Calculated properties

## CHCHCHCH* fragmentation step giving CHCHCH* + CH* on a TiN(100) slab with an N/Ti mixed termination
harmonic transition-state theory on rev-vdW-DF2 results
remark: this method missed its lab check on barriers
log10 of the forward rate constant in s⁻¹ (200 °C): -6.5
log10 of the forward rate constant in s⁻¹ (300 °C): -3.3
log10 of the forward rate constant in s⁻¹ (400 °C): -1.1
log10 of the backward rate constant in s⁻¹ (300 °C, per site at unit coverages): 8.6

## reaction Co(cyclo[C(CHCH3)CHCHCHCH])(EtCp)* → Co(EtCp)* + cyclo[C(CHCH3)CHCHCHCH]* on Si-terminated CoSi2(111)
harmonic transition-state theory on r²SCAN+rVV10//rev-vdW-DF2 results
remark: the same calculation in rev-vdW-DF2 missed its lab check on barriers; the saddle is mainly another motion than the bond's breaking
log10 of the forward rate constant in s⁻¹ (200 °C): -5.2
log10 of the forward rate constant in s⁻¹ (300 °C): -2.0
log10 of the forward rate constant in s⁻¹ (400 °C): 0.3
log10 of the backward rate constant in s⁻¹ (300 °C, per site at unit coverages): -16.9

## the reaction TiCpCl3* + Al(CH3)2Cl* → TiCpCl2* + Al(CH3)2Cl2* on Al-terminated Al3Ti(110)
harmonic transition-state theory on r²SCAN+rVV10//rev-vdW-DF2 results
remark: the same calculation in rev-vdW-DF2 missed its lab check on barriers; may include the slab's own magnetism; an adsorbate has partly split; only an estimate, as no saddle converged
log10 of the forward rate constant in s⁻¹ (200 °C, per site at unit coverages): 13.0
log10 of the forward rate constant in s⁻¹ (300 °C, per site at unit coverages): 12.6
log10 of the forward rate constant in s⁻¹ (400 °C, per site at unit coverages): 12.3

## reaction SiI* → I* + Si* on Mo/Si-terminated tetragonal MoSi2(110)
harmonic transition-state theory on rev-vdW-DF2 results
remark: this method missed its lab check on barriers; no saddle, as the path falls straight to the products
log10 of the forward rate constant in s⁻¹ (200 °C): 11.9
log10 of the forward rate constant in s⁻¹ (300 °C): 12.0
log10 of the forward rate constant in s⁻¹ (400 °C): 12.0
log10 of the backward rate constant in s⁻¹ (300 °C, per site at unit coverages): 8.8

## the reaction CNH* → CN* + H* on Si-terminated TiSi(210) (axes b < c < a)
harmonic transition-state theory on r²SCAN+rVV10//rev-vdW-DF2 results
remark: the same calculation in rev-vdW-DF2 missed its lab check on barriers
log10 of the forward rate constant in s⁻¹ (200 °C): 4.4
log10 of the forward rate constant in s⁻¹ (300 °C): 6.1
log10 of the forward rate constant in s⁻¹ (400 °C): 7.3
log10 of the backward rate constant in s⁻¹ (300 °C, per site at unit coverages): 4.3

## AlH₂I_ad → AlHI_ad + H_ad on Al-terminated γ-TiAl (110)
harmonic transition-state theory on rev-vdW-DF2 results
remark: this method missed its lab check on barriers; a bond is so stretched that an adsorbate may be little more than its pieces
log10 of the forward rate constant in s⁻¹ (200 °C): 11.6
log10 of the forward rate constant in s⁻¹ (300 °C): 11.8
log10 of the forward rate constant in s⁻¹ (400 °C): 11.9

## reaction Ta((CH3)3CNH)(NH)* → Ta((CH3)3CN)(NH)* + H* on N-terminated ε-TaN(10-11)
harmonic transition-state theory on optB88-vdW//rev-vdW-DF2 results
remark: the same calculation in rev-vdW-DF2 missed its lab check on barriers
log10 of the forward rate constant in s⁻¹ (200 °C): 5.0
log10 of the forward rate constant in s⁻¹ (300 °C): 6.4
log10 of the forward rate constant in s⁻¹ (400 °C): 7.3
log10 of the backward rate constant in s⁻¹ (300 °C, per site at unit coverages): -1.9

## elementary step AlH(N(CH₃)₃)* → Al(N(CH₃)₃)* + H* over W(110)
harmonic transition-state theory on r²SCAN+rVV10//rev-vdW-DF2 results
remark: the same calculation in rev-vdW-DF2 missed its lab check on barriers
log10 of the forward rate constant in s⁻¹ (200 °C): 12.7
log10 of the forward rate constant in s⁻¹ (300 °C): 12.8
log10 of the forward rate constant in s⁻¹ (400 °C): 12.9
log10 of the backward rate constant in s⁻¹ (300 °C, per site at unit coverages): 10.5

## surface decomposition of SiBr₂I₂* to SiBrI₂* + Br* on the Si termination of NbSi₂(10-12)
harmonic transition-state theory on r²SCAN+rVV10//rev-vdW-DF2 results
remark: the same calculation in rev-vdW-DF2 missed its lab check on barriers; further bonds break past the saddle
log10 of the forward rate constant in s⁻¹ (200 °C): 10.5
log10 of the forward rate constant in s⁻¹ (300 °C): 10.9
log10 of the forward rate constant in s⁻¹ (400 °C): 11.2
log10 of the backward rate constant in s⁻¹ (300 °C, per site at unit coverages): -3.0
log10 of the reaction probability per collision from the gas (300 °C): -0.6

## the reaction H2* + Cl* → HCl* + H* on Co/Si-terminated CoSi(100)
harmonic transition-state theory on RPBE//rev-vdW-DF2 results
remark: no saddle was found on the path
log10 of the forward rate constant in s⁻¹ (200 °C, per site at unit coverages): 2.2
log10 of the forward rate constant in s⁻¹ (300 °C, per site at unit coverages): 4.3
log10 of the forward rate constant in s⁻¹ (400 °C, per site at unit coverages): 5.8
log10 of the backward rate constant in s⁻¹ (300 °C, per site at unit coverages): 13.0

## RhCl(CO)₂(a) → RhCl(CO)(a) + CO(a) on silicon-precovered rhodium (111) at 9.9 Si nm⁻², lateral cell area: 1.01 nm²
harmonic transition-state theory on RPBE//rev-vdW-DF2 results
remark: a pose with a barely broken bond is lower; an adsorbed state may be short-lived; it may split as it lands; may be too fast, as any rise to the separated fragments isn't counted
log10 of the forward rate constant in s⁻¹ (200 °C): 13.0
log10 of the forward rate constant in s⁻¹ (300 °C): 13.1
log10 of the forward rate constant in s⁻¹ (400 °C): 13.1

## NiSi(010) surface step SiF₃(ad) → SiF₂(ad) + F(ad) (Ni/Si-terminated, cell edges b < a < c)
harmonic transition-state theory on r²SCAN+rVV10//rev-vdW-DF2 results
remark: the same calculation in rev-vdW-DF2 missed its lab check on barriers
log10 of the forward rate constant in s⁻¹ (200 °C): 8.1
log10 of the forward rate constant in s⁻¹ (300 °C): 8.9
log10 of the forward rate constant in s⁻¹ (400 °C): 9.5
log10 of the backward rate constant in s⁻¹ (300 °C, per site at unit coverages): 5.4

## reaction Ni(CH2CHCH2)(Cp)* → Ni(cyclo[CCHCHCHCH])(CH2CHCH2)* + H* on Al/Ni-terminated NiAl(110) precovered with 0.6 Ni(Cp) per nm², lateral cell area: 1.64 nm²
harmonic transition-state theory on rev-vdW-DF2 results
remark: this method missed its lab check on clean surfaces' barriers; DFT didn't follow the whole path
log10 of the forward rate constant in s⁻¹ (200 °C): 4.8
log10 of the forward rate constant in s⁻¹ (300 °C): 6.1
log10 of the forward rate constant in s⁻¹ (400 °C): 7.1
log10 of the backward rate constant in s⁻¹ (300 °C, per site at unit coverages): -1.1
log10 of the reaction probability per collision from the gas (300 °C, if the layer doesn't block it): -5.0

## the reaction CH3N(C)CHCH2N(CH2)CH2* → CH3N(C)CHCH2* + CH2NCH2* on Al/Co-terminated CoAl(110)
harmonic transition-state theory on RPBE//rev-vdW-DF2 results
log10 of the forward rate constant in s⁻¹ (200 °C): 5.1
log10 of the forward rate constant in s⁻¹ (300 °C): 6.6
log10 of the forward rate constant in s⁻¹ (400 °C): 7.7
log10 of the backward rate constant in s⁻¹ (300 °C, per site at unit coverages): -4.2

## reaction Ru(dmbd)* + O* → Ru(CH3C(CH)C(CH2)CH3)* + OH* on Ru(10-15), dmbd: 2,3-dimethylbutadiene
harmonic transition-state theory on rev-vdW-DF2 results
remark: this method missed its lab check on barriers
log10 of the forward rate constant in s⁻¹ (200 °C, per site at unit coverages): -2.0
log10 of the forward rate constant in s⁻¹ (300 °C, per site at unit coverages): 0.7
log10 of the forward rate constant in s⁻¹ (400 °C, per site at unit coverages): 2.6
log10 of the backward rate constant in s⁻¹ (300 °C, per site at unit coverages): 2.6

## surface decomposition of CH₃CH₂C* to CH₃CHC* + H* on the Si termination of NiSi₂(111)
harmonic transition-state theory on r²SCAN+rVV10//rev-vdW-DF2 results
remark: the same calculation in rev-vdW-DF2 missed its lab check on barriers
log10 of the forward rate constant in s⁻¹ (200 °C): 6.2
log10 of the forward rate constant in s⁻¹ (300 °C): 7.4
log10 of the forward rate constant in s⁻¹ (400 °C): 8.3
log10 of the backward rate constant in s⁻¹ (300 °C, per site at unit coverages): 5.1

## HCO* dissociation to CO* + H* at the (111) surface of molybdenum
harmonic transition-state theory on r²SCAN+rVV10//rev-vdW-DF2 results
remark: the same calculation in rev-vdW-DF2 missed its lab check on barriers
log10 of the forward rate constant in s⁻¹ (200 °C): 12.9
log10 of the forward rate constant in s⁻¹ (300 °C): 12.9
log10 of the forward rate constant in s⁻¹ (400 °C): 13.0
log10 of the backward rate constant in s⁻¹ (300 °C, per site at unit coverages): 6.4

## surface decomposition of MoBr₂* to MoBr* + Br* on the Si termination of Mo₃Si(110)
harmonic transition-state theory on rev-vdW-DF2 results
remark: this method missed its lab check on barriers
log10 of the forward rate constant in s⁻¹ (200 °C): 8.6
log10 of the forward rate constant in s⁻¹ (300 °C): 9.3
log10 of the forward rate constant in s⁻¹ (400 °C): 9.9
log10 of the backward rate constant in s⁻¹ (300 °C, per site at unit coverages): 11.5

## surface reaction MoF₅(ads) → MoF₄(ads) + F(ads) on the Mo/N-terminated (001) plane of β-Mo₂N
harmonic transition-state theory on optB88-vdW//rev-vdW-DF2 results
remark: the same calculation in rev-vdW-DF2 missed its lab check on barriers; it probably has a faster way to split
log10 of the forward rate constant in s⁻¹ (200 °C): 4.0
log10 of the forward rate constant in s⁻¹ (300 °C): 5.6
log10 of the forward rate constant in s⁻¹ (400 °C): 6.8
log10 of the backward rate constant in s⁻¹ (300 °C, per site at unit coverages): 2.0
log10 of the reaction probability per collision from the gas (300 °C): 0.0

## the reaction Ru(EtCp)2* → Ru(cyclo[C(CHCH3)CHCHCHCH])(EtCp)* + H* on Ru/Si-terminated CsCl-type RuSi(110)
harmonic transition-state theory on rev-vdW-DF2 results
remark: this method missed its lab check on barriers
log10 of the forward rate constant in s⁻¹ (200 °C): 4.8
log10 of the forward rate constant in s⁻¹ (300 °C): 6.1
log10 of the forward rate constant in s⁻¹ (400 °C): 7.0
log10 of the backward rate constant in s⁻¹ (300 °C, per site at unit coverages): 7.2
log10 of the reaction probability per collision from the gas (300 °C): -3.9

## the reaction AlH3(N(CH3)3)* → AlH2(N(CH3)3)* + H* on Al-terminated Al3Ta(110)
harmonic transition-state theory on r²SCAN+rVV10//rev-vdW-DF2 results
remark: the same calculation in rev-vdW-DF2 missed its lab check on barriers; the saddle is mainly another motion than the bond's breaking
log10 of the forward rate constant in s⁻¹ (200 °C): 9.7
log10 of the forward rate constant in s⁻¹ (300 °C): 10.4
log10 of the forward rate constant in s⁻¹ (400 °C): 10.9
log10 of the reaction probability per collision from the gas (300 °C): 0.0

## reaction CH₂CHCH* → C₂H₂* + CH₂* on Si-terminated IrSi(011) (axes b < a < c)
harmonic transition-state theory on r²SCAN+rVV10//rev-vdW-DF2 results
remark: the same calculation in rev-vdW-DF2 missed its lab check on barriers
log10 of the forward rate constant in s⁻¹ (200 °C): -3.3
log10 of the forward rate constant in s⁻¹ (300 °C): -0.5
log10 of the forward rate constant in s⁻¹ (400 °C): 1.5
log10 of the backward rate constant in s⁻¹ (300 °C, per site at unit coverages): 2.9

## decomposition of adsorbed CCC to adsorbed C2 and adsorbed atomic carbon on Si-terminated TaSi₂(10-12)
harmonic transition-state theory on r²SCAN+rVV10//rev-vdW-DF2 results
remark: the same calculation in rev-vdW-DF2 missed its lab check on barriers; the surface itself rearranges
log10 of the forward rate constant in s⁻¹ (200 °C): -7.8
log10 of the forward rate constant in s⁻¹ (300 °C): -4.1
log10 of the forward rate constant in s⁻¹ (400 °C): -1.6
log10 of the backward rate constant in s⁻¹ (300 °C, per site at unit coverages): 4.6

## C₂H₄(ads) → 2 CH₂(ads) on PtSi(011) (Si termination, cell axes b < a < c)
harmonic transition-state theory on rev-vdW-DF2 results
remark: this method missed its lab check on barriers
log10 of the forward rate constant in s⁻¹ (200 °C): -8.9
log10 of the forward rate constant in s⁻¹ (300 °C): -4.7
log10 of the forward rate constant in s⁻¹ (400 °C): -1.8
log10 of the backward rate constant in s⁻¹ (300 °C, per site at unit coverages): 6.1
log10 of the reaction probability per collision from the gas (300 °C): -6.7

## Ir(CH₂CHCH₂)(CO)₃* + O* → Ir(CH₂CCH₂)(CO)₃* + OH* on Ir(211)
harmonic transition-state theory on r²SCAN+rVV10//rev-vdW-DF2 results
remark: the same calculation in rev-vdW-DF2 missed its lab check on barriers; the barrier may be far too high, as the path may not begin at the reactant's lowest pose; probably too high; only an estimate, as no saddle converged
log10 of the forward rate constant in s⁻¹ (200 °C, per site at unit coverages): 7.2
log10 of the forward rate constant in s⁻¹ (300 °C, per site at unit coverages): 8.4
log10 of the forward rate constant in s⁻¹ (400 °C, per site at unit coverages): 9.3
log10 of the backward rate constant in s⁻¹ (300 °C, per site at unit coverages): 0.5

## CH₂CH(ads) → C₂H₂(ads) + H(ads) on Ni-terminated δ-Ni₂Si(100) (axes b < a < c)
harmonic transition-state theory on rev-vdW-DF2 results
remark: this method missed its lab check on barriers
log10 of the forward rate constant in s⁻¹ (200 °C): 3.4
log10 of the forward rate constant in s⁻¹ (300 °C): 5.1
log10 of the forward rate constant in s⁻¹ (400 °C): 6.3
log10 of the backward rate constant in s⁻¹ (300 °C, per site at unit coverages): 7.4

## CH₃CH* dissociation to CH₂CH* + H* at the (111) surface of nickel
harmonic transition-state theory on r²SCAN+rVV10//rev-vdW-DF2 results
remark: the same calculation in rev-vdW-DF2 missed its lab check on barriers
log10 of the forward rate constant in s⁻¹ (200 °C): 8.4
log10 of the forward rate constant in s⁻¹ (300 °C): 9.1
log10 of the forward rate constant in s⁻¹ (400 °C): 9.7
log10 of the backward rate constant in s⁻¹ (300 °C, per site at unit coverages): 7.6

## SiClF₃* → SiClF₂* + F* step on the Si-terminated RhSi(011) slab (MnP prototype, axes b < a < c)
harmonic transition-state theory on optB88-vdW//rev-vdW-DF2 results
remark: the same calculation in rev-vdW-DF2 missed its lab check on barriers
log10 of the forward rate constant in s⁻¹ (200 °C): 4.2
log10 of the forward rate constant in s⁻¹ (300 °C): 5.6
log10 of the forward rate constant in s⁻¹ (400 °C): 6.5
log10 of the backward rate constant in s⁻¹ (300 °C, per site at unit coverages): -3.3
log10 of the reaction probability per collision from the gas (300 °C): -6.9

## the reaction CHCHCH* → CHCHC* + H* on Si-terminated tetragonal WSi2(112)
harmonic transition-state theory on r²SCAN+rVV10//rev-vdW-DF2 results
remark: the same calculation in rev-vdW-DF2 missed its lab check on barriers
log10 of the forward rate constant in s⁻¹ (200 °C): 4.7
log10 of the forward rate constant in s⁻¹ (300 °C): 6.2
log10 of the forward rate constant in s⁻¹ (400 °C): 7.2
log10 of the backward rate constant in s⁻¹ (300 °C, per site at unit coverages): 0.8

## elementary step CH₃CHCH* → CH₃CCH* + H* over the silicon-terminated (021) facet of C49-phase TiSi₂ (axis convention a < c < b)
harmonic transition-state theory on rev-vdW-DF2 results
remark: this method missed its lab check on barriers
log10 of the forward rate constant in s⁻¹ (200 °C): 4.0
log10 of the forward rate constant in s⁻¹ (300 °C): 5.5
log10 of the forward rate constant in s⁻¹ (400 °C): 6.6
log10 of the backward rate constant in s⁻¹ (300 °C, per site at unit coverages): 7.2

## the reaction Al(C2H5)(hfac)* → Al(C2H5)* + hfac* on Al-terminated θ-CuAl2(001), hfac: hexafluoroacetylacetonate
harmonic transition-state theory on rev-vdW-DF2 results
remark: this method missed its lab check on barriers; no saddle was found on the path
log10 of the forward rate constant in s⁻¹ (200 °C): 1.0
log10 of the forward rate constant in s⁻¹ (300 °C): 3.3
log10 of the forward rate constant in s⁻¹ (400 °C): 5.0

## the reaction CH3CO* + O* → CH2CO* + OH* on Co(0001)
harmonic transition-state theory on optB88-vdW//rev-vdW-DF2 results
remark: the same calculation in rev-vdW-DF2 missed its lab check on barriers
log10 of the forward rate constant in s⁻¹ (200 °C, per site at unit coverages): 1.0
log10 of the forward rate constant in s⁻¹ (300 °C, per site at unit coverages): 3.1
log10 of the forward rate constant in s⁻¹ (400 °C, per site at unit coverages): 4.5
log10 of the backward rate constant in s⁻¹ (300 °C, per site at unit coverages): 7.4